DFT results

Formula  Symmetry  Case  Theory  Remark  Result
α-cristobalite SiO2(101) with 4.9 single silanols per nm²  -  band of the antisymmetric C-H stretch of CH2 bonded to C and Si (mixed with the antisymmetric C-H stretch of CH2 bonded to two C; one mode per cell) at the reacting site after the step O-H* + Si(nPr)(OMe)3 → O-Si(nPr)(OMe)2* + MeOH, 1.6 nm² cell  PBEsol  such values missed their lab check in r2SCAN+rVV10; the product may have lower forms  harmonic frequency 2977 1/cm
zinc blende gallium(III) arsenide  -  B replacing Ga next to a missing Ga atom, charge -3, Cs symmetry, local vibrational mode: the 3rd highest of 3  RPBE at r²SCAN's lattice  -  ω$_{harm}$ (64-site cell, 1 k-point) 459 1/cm
2H-tungsten diselenide  -  P replacing Se next to a missing Se atom, 2H polytype, at the measured lattice, charge 0, C3v symmetry, local vibrational mode: the 2nd highest of 2, 2-fold degenerate  r2SCAN  -  harmonic vibrational frequency 387 1/cm; ω$_{harm}$ (reduced displacement set for functional comparison) 389 1/cm
sapphire (aluminum oxide)  -  N replacing O next to H in an interstitial position, charge 0, C1 symmetry, local vibrational mode: the 2nd highest of 3, a bend or wag of H across its bond to N  RPBE at r²SCAN's lattice  -  harmonic vibrational frequency 1243 1/cm
bixbyite indium(III) oxide  Ia$\bar{3}$, cubic  Zr replacing In next to an O interstitial, charge +1, C1 symmetry, local vibrational mode: the 2nd highest of 2, an asymmetric Zr-O-In stretch  HSE06 at r²SCAN's lattice  its lab check passed, but had no case like this; may lie within the host's longitudinal optical band  harmonic vibrational frequency 664 1/cm
gaseous SOBr⁺  -  singlet, cation of: bromooxosulfur  ωB97X-D3(BJ)  -  harmonic vibrational frequency of mode 1 of 3 (ascending order) 323 1/cm; harmonic vibrational frequency of mode 2 of 3 (ascending order) 530 1/cm; harmonic vibrational frequency of mode 3 of 3 (ascending order) 1382 1/cm
diamond cubic Si  Fd-3m  As on Si's site next to interstitial N, charge 0, Cs symmetry, local vibrational mode: the highest of 3  r2SCAN  -  harmonic vibrational frequency 1005 1/cm; ω$_{harm}$ (64-site cell, 1 k-point) 1009 1/cm; harmonic frequency ω with nitrogen-15 substituted for the defect's nitrogen-14 atom 978 1/cm
amorphous InGaZnO$_4$ surface model (OH coverage = 6.9 nm⁻²)  -  band of the bend of OH bonded to Ga and In (the 3rd highest in wavenumber of 3 such; 2 modes per cell), simulation cell of 1.2 nm²  r²SCAN+rVV10  such values missed their lab check in r2SCAN+rVV10; one small patch, and a learned potential made the glass  mean harmonic wavenumber weighted by IR intensity 811 1/cm; harmonic wavenumber with deuterium substituted for hydrogen 618 1/cm
bare Ru(0001)  -  band of the twist of NH2 bonded to N and Ru (mixed with the rock of NH2 bonded to N and Ru; one mode per cell) at the reacting site after the step N2H4 → NHNH2* + H* (N2H4 dissociates at a bond to H), 1.0 nm² cell  r²SCAN+rVV10  such values missed their lab check in r2SCAN+rVV10; the product may have lower forms  harmonic frequency 1222 1/cm; harmonic wavenumber with deuterium substituted for hydrogen 925 1/cm
4H-silicon carbide  -  C-on-Si antisite next to H in an interstitial position, 4H polytype, charge 0, Cs symmetry, local vibrational mode: the 2nd highest of 5, a bend or wag of H across its bond to C  r2SCAN  -  harmonic vibrational frequency 1023 1/cm; harmonic vibrational wavenumber after ¹²C → ¹³C isotopic substitution of the defect's C 1023 1/cm; harmonic frequency with ¹³C replacing one ¹²C atom 1.10 Å from the defect's H 1015 1/cm
hydroxylated ($\bar{1}$11) face of monoclinic-phase HfO$_2$ with singly coordinated OH at 2.3 nm⁻² and bridging OH at 2.3 nm⁻²  -  band of the umbrella of CH3 bonded to Si (3 modes per cell) at the reacting site after the step O-H* + SiMe3(NMe2) → O-SiMe3* + HNMe2, simulation cell of 1.3 nm²  rev-vdW-DF2  such values missed their lab check in r2SCAN+rVV10; the product may have lower forms  mean harmonic wavenumber weighted by IR intensity 1236 1/cm
wurtzite GaN  P63mc  Li on Ga's site next to Sn on Ga's site, charge 0, C1 symmetry, local vibrational mode: the 3rd highest of 5, in a phonon gap  r2SCAN  its lab check passed, but had no case like this  harmonic vibrational frequency 408 1/cm; ω$_{harm}$ (⁶Li substituted for ⁷Li at the defect Li) 416 1/cm
gaseous InFI2  -  name: fluorodiiodoindium  ωB97X-D3(BJ)  -  harmonic vibrational frequency of mode 1 of 6 (ascending order) 49 1/cm; harmonic vibrational frequency of mode 2 of 6 (ascending order) 96 1/cm; harmonic vibrational frequency of mode 3 of 6 (ascending order) 113 1/cm; harmonic vibrational frequency of mode 4 of 6 (ascending order) 195 1/cm; harmonic vibrational frequency of mode 5 of 6 (ascending order) 270 1/cm; harmonic vibrational frequency of mode 6 of 6 (ascending order) 605 1/cm
(0001) face of beta-Si$_3$N$_4$ carrying 6.0 NH$_2$ sites and 6.0 NH sites per nm²  -  band of the wag of NH2 bonded to Hf and Si (the higher in wavenumber of 2 such; one mode per cell) at the reacting site after the step N-H* + Hf(OMe)4 → N-Hf(OMe)3* + MeOH, simulation cell of 1.5 nm²  r²SCAN+rVV10  such values missed their lab check in r2SCAN+rVV10; the product may have lower forms  harmonic frequency 893 1/cm; harmonic wavenumber with deuterium substituted for hydrogen 701 1/cm
AlN(10-10), with one F on each top Al and one H on each top N  -  band of the bend of NH bonded to three Al (12 modes per cell), simulation cell of 0.9 nm²  rev-vdW-DF2  -  mean harmonic wavenumber weighted by IR intensity 924 1/cm
fluorinated monoclinic ZrO2(-111), with 18.0 F per nm²  -  band of the antisymmetric Zr-F stretch of F bonded to three Zr (mixed with the Zr-F stretch of F bonded to two Zr; 3 modes per cell), simulation cell of 1.3 nm²  rev-vdW-DF2  such values missed their lab check in r2SCAN+rVV10  mean harmonic wavenumber weighted by IR intensity 504 1/cm
clean Cu(111) surface  -  band of the in-plane vibration of H bonded to three Cu (2 modes per cell) at the reacting site after the step EtSH → SEt* + H* (EtSH dissociates at a bond to H), simulation cell of 0.9 nm²  rev-vdW-DF2  such values missed their lab check in r2SCAN+rVV10; the product may have lower forms  mean harmonic wavenumber weighted by IR intensity 796 1/cm
gaseous XeF3  -  name: xenon trifluoride  ωB97X-D3(BJ)  -  harmonic vibrational frequency of mode 1 of 6 (ascending order) 84 1/cm; harmonic vibrational frequency of mode 2 of 6 (ascending order) 196 1/cm; harmonic vibrational frequency of mode 3 of 6 (ascending order) 222 1/cm; harmonic vibrational frequency of mode 4 of 6 (ascending order) 226 1/cm; harmonic vibrational frequency of mode 5 of 6 (ascending order) 563 1/cm; harmonic vibrational frequency of mode 6 of 6 (ascending order) 599 1/cm
wurtzite zinc(II) oxide  P6$_3$mc, hexagonal  Li replacing Zn next to H in an interstitial position, charge 0, C3v symmetry, local vibrational mode: the 4th highest of 5, in a phonon gap  r2SCAN  its lab check passed, but had no case like this  harmonic vibrational frequency 330 1/cm; wavenumber ν̃ in the harmonic approximation for ²H on the defect's H site 325 1/cm; ω$_{harm}$ (⁶Li substituted for ⁷Li at the defect Li) 333 1/cm; ω$_{harm}$ (¹⁶O→¹⁸O, one O at 0.97 Å from defect H) 319 1/cm
cubic aluminum arsenide  -  O replacing As next to H in an interstitial position, charge 0, Cs symmetry, local vibrational mode: the 2nd highest of 10 found about its light atoms, a bend or wag of H across its bonds to Al and Al  RPBE at r²SCAN's lattice  further local modes may be missing  ω$_{harm}$ (64-site cell, 1 k-point) 741 1/cm
H-covered Ge(001)-2×1, with its top layer of Si  -  band of the bend of H bonded to two Si (the lower in wavenumber of 2 such; one mode per cell) at the reacting site after the step H* + H* → H2(g) (with both atoms from the first of two neighbouring top atoms that aren't dimerised (SiH-H and SiH-H); each site atom also has an outer H), simulation cell of 2.6 nm²  PBEsol  the product may have lower forms  harmonic frequency 511 1/cm
clean Si0.5Ge0.5(001)-2×1  -  band of the antisymmetric As-H stretch of AsH2 bonded to Si (one mode per cell) at the reacting site after the step AsH3(g) → AsH2* + H* (at the two atoms of one dimer (bare Si and bare Si)), 2.5 nm² cell  PBEsol  the product may have lower forms  harmonic frequency 2079 1/cm
gaseous TeF2  -  name: tellurium difluoride  ωB97X-D3(BJ)  -  harmonic vibrational frequency of mode 1 of 3 (ascending order) 211 1/cm; harmonic vibrational frequency of mode 2 of 3 (ascending order) 643 1/cm; harmonic vibrational frequency of mode 3 of 3 (ascending order) 664 1/cm
gaseous SbO2Br⁺  -  doublet, cation of: bromodioxoantimony  ωB97X-D3(BJ)  -  harmonic vibrational frequency of mode 1 of 6 (ascending order) 118 1/cm; harmonic vibrational frequency of mode 2 of 6 (ascending order) 135 1/cm; harmonic vibrational frequency of mode 3 of 6 (ascending order) 158 1/cm; harmonic vibrational frequency of mode 4 of 6 (ascending order) 319 1/cm; harmonic vibrational frequency of mode 5 of 6 (ascending order) 685 1/cm; harmonic vibrational frequency of mode 6 of 6 (ascending order) 932 1/cm